ErCoGa (space group Pnma) by DFT (r2SCAN) => real part ε1 of the complex permittivity for 633 nm light 2.6, imaginary part of the relative permittivity at 633 nm 17
RbBaCu2F8 (space group I-4) by hybrid DFT (HSE06) => largest absolute integrated magnetization in any Cu atomic sphere 0.80 Bohr magnetons
V5CrRu4 (space group P4/mmm) by DFT (r2SCAN) => elastic stiffness C11 362 GPa, elastic stiffness C12 126 GPa, elastic stiffness C13 142 GPa, elastic stiffness C33 388 GPa, elastic stiffness C44 95.8 GPa, elastic stiffness C66 103 GPa
Sc2InO (space group Cmcm) by DFT (r2SCAN) => indium electric field gradient (Vzz) 8.42 ×10²¹ V/m², In-site field-gradient asymmetry parameter 0.78, magnitude of the In quadrupole coupling constant 157 MHz, highest zero-field quadrupole resonance frequency of the In nuclei 24.9 MHz, oxygen electric field gradient (Vzz) -2.76 ×10²¹ V/m², O-site field-gradient asymmetry parameter 0.25
PrP2 (space group P21/c) by DFT (r2SCAN) => elastic stiffness C46 -2.1 GPa
RuPt (space group P4/nmm) by DFT (r2SCAN) => volume-normalized absorption cross section of a small nanosphere in water (400–700 nm) 7.0 μm²/μm³, volume-normalized absorption cross section of a small nanosphere in water (700–1350 nm) 1.6 μm²/μm³
NaTmMgCl6 (space group P-31c) by r²SCAN+rVV10 => mean Bader effective charge QB of Na 0.89 e, mean Bader effective charge QB of Tm 2.14 e, mean Bader effective charge QB of Mg 1.74 e, mean Bader effective charge QB of Cl -0.80 e
TiVGeC (space group P63mc) by DFT (r2SCAN) => Ge 4p electron count per atom (filled states) 2.9, occupied Ge 4p band center relative to the Fermi level -3.56 eV, C 2p electron count per atom (filled states) 3.3, occupied C 2p band center relative to the Fermi level -4.16 eV